* Sc4S3 in Pm-3m: r²SCAN modulus of rigidity (G) 56 GPa, elastic modulus 142 GPa
* Zr2As3Se in P4mm: r2SCAN with the coupling to phonons linear specific heat coefficient γ_el (r2SCAN, incl. any SOC correction) 3.62 mJ/(mol K²)
* K2ZnTe2 in Ibam: r2SCAN+rVV10 compression modulus 21 GPa
* Zr2V3Fe in R-3m: r²SCAN maximum local moment m_max 1.85 μ_B, saturation magnetization 0.13 T, magnitude of the spin polarization at the Fermi level 35 %